Computed values

crystal; case; method; remark; result
conversion of H₃PO₄ and GeH₂(GeH₃)₂ to P(O)(OH)₂(OGeH(GeH₃)₂) and H₂ in aqueous medium; 1 M in pure H2O, no dissociation, no explicit solvent waters; ωB97M-V/SMD//B3LYP-D4; checked against only a few measurements; "Gibbs energy of reaction at 25 °C -8.5 kJ/mol; electronic energy of reaction -18.5 kJ/mol"
H interstitial near the GeO₂–Ge(001) interface; amorphous GeO₂ layer, 0.8 Å away from interface 1, bonded to 1 oxygen atom(s) when the charge is +1 and 1 when it is -1; r2SCAN; "one site in one model; shallow levels aren't counted"; stable charge across the gap of Ge 1 e
gas-phase dissociative ionization e⁻ + TeCl(NHMe) → TeCl⁺ + NHMe + 2 e⁻; -; r2SCAN-D4//ωB97X-D3(BJ); not checked against measurements; thermochemical threshold energy at 0 K 10.80 eV
TS1 for NH₃-assisted Si–N hydrolysis of Si(NH₂)₂(OH)-NHSiH₃ (Si3N4 cluster model) in water; "3 further explicit waters, etchant at 1 mol/L, associative path; at this point: Si-O forms and H transfer"; ωB97M-V/SMD//B3LYP-D4; -; "Si-N Wiberg bond order (bond to the leaving group) 0.73; intrinsic atomic orbital charge on the central Si 1.74 e; intrinsic atomic orbital charge on the leaving N -1.18 e; Si-O Wiberg bond order (forming bond) 0.33"
Cl-covered Ge(001)-2×1; reaction SiCl2(g) + Cl* → SiCl3* (insertion in a surface bond) at a surface Ge atom, surface supercell of 2.56 nm²; HSE06-D3(BJ)//r2SCAN+rVV10; not checked against measurements; "adsorption energy before reaction (negative if bound) -0.38 eV; reaction energy (from the separated reactants to the product) -2.29 eV"
AlMe3 adsorbed on TiN(111), with a full layer of F in the places of the next N; coverage 1.08 per nm², intact; r2SCAN+rVV10; "not checked against measurements; an idealized termination"; adsorption energy (against half a free Al2Me6 molecule) 0.02 eV
w-GaN:Sc with Sc at 20.8% of cation sites; no applied stress, one SQS realization with cell contents Ga₃₈Sc₁₀N₄₈; r2SCAN; not checked against measurements; "static permittivity perpendicular to c (at fixed strain) 10.34; static permittivity along c (at fixed strain) 12.10"
a free-standing (112) film of 8 cation layers cut from tetragonal (P42/nmc) ZrO2; indexed on a 3.6 × 3.6 × 5.2 Å cell, with 3 × (O replaced by 2 F) on each face per 37 Å² cell; r2SCAN+rVV10; "not checked against measurements; it may have no barrier to the lower form; only metastable"; "effective coordination number in cation layer 1 (counted from the surface, mean of both faces) 5.7; effective coordination number in cation layer 2 (counted from the surface, mean of both faces) 6.8; effective coordination number in cation layer 3 (counted from the surface, mean of both faces) 7.2; effective coordination number in cation layer 4 (counted from the surface, mean of both faces) 6.1"